First-principles data

Calculations on a surface Al atom (bonded to 3 O, and to Cl of the adsorbate; 0.6 Å above the adsorbate-free surface's top heavy atom; one of 3 alike) beside reacted PCl3 (split into P (on O) and 3 × Cl (on Al)) on Al2O3(0001) (α phase, clean surface) (areal coverage of 0.73 per square nanometer) with r2SCAN ΔSCF on r2SCAN+rVV10 geometries (remark: its lab check passed, but had no case like this; its calibration, in a metal, may not carry over; other products may be lower) yield a core-level Al 2p3/2 binding energy (from the vacuum level of the adsorbate-free surface, calibrated to one measured line) of 78.80 eV.